| formula | case | method | remark | energy of the initial state relative to the neutral dangling bond alone, H2 in the gas and an electron at the conduction edge of Si [eV] | energy of the transition state relative to the neutral dangling bond alone, H2 in the gas and an electron at the conduction edge of Si [eV] | energy of the final state relative to the neutral dangling bond alone, H2 in the gas and an electron at the conduction edge of Si [eV] |
|---|---|---|---|---|---|---|
| SiO$_{2}$ on (001)-oriented Si (structure model 2) | Si dangling bond (backed by three Si, a model of the Pb1 centre) near the interface, 1.1 Å into the Si from interface 2, total charge -1, reaction: Si-H + H in a bond of the channel → bare Si + H2 | DFT-HSE06 | one path at one site in one model; the bonds that change differ from those named; this method missed its lab check | 0.31 | 0.99 | 0.29 |
| Si$_{4}$O$_{5}$N$_{2}$/Si(001) interface | Si dangling bond (backed by three Si, a centre of the Pb family) near the interface, 0.9 Å into the Si from interface 1, total charge -1, reaction: Si-H + H in a bond of the channel → bare Si + H2 | HISS | one path at one site in one model; the bonds that change differ from those named; the same calculation in HSE06 missed its lab check | 0.13 | 0.98 | 0.62 |